{"compound": "amorphous InGaZnO4 of low density (4.75 g/cm³)", "system": "O atom (bonded to 3 In and 1 Zn; 3.46 Å from the defect) at an O vacancy (charge 0; the missing O was bonded to 1 In, 1 Ga and 1 Zn; nearest metals In at 1.7 Å, Ga at 1.7 Å, Zn at 2.4 Å, Ga at 3.0 Å and Zn at 3.7 Å)", "method": "r2SCAN", "remark": "such values missed their lab check; a learned potential made the glass; the sign means little, as η is near 1", "¹⁷O quadrupole coupling constant (C_Q) [MHz]": -2.56, "asymmetry parameter η of the electric field gradient tensor": 0.99}